Calculated properties

Calculations on calcium vanadium oxide (Ca2V3O8) in C2/m (temperature: 300) with Boltzmann equation in the hybrid HSE06 yield a mean ratio of phonon linewidth to phonon frequency at 300 K from the Boltzmann equation with HSE06 force constants of 4.16 % and a relative weight of the Wigner coherence term in κ_lat at 300 K (BTE with the HSE06 hybrid functional) of 12.45 %.

Calculations on yttrium molybdenum oxide (YMoO3) in Pnma (temperature: 300) with Boltzmann equation in the hybrid HSE06 yield a mean ratio of phonon linewidth to phonon frequency at 300 K from the Boltzmann equation with HSE06 force constants of 4.40 % and a relative weight of the Wigner coherence term in κ_lat at 300 K (BTE with the HSE06 hybrid functional) of 23.00 %.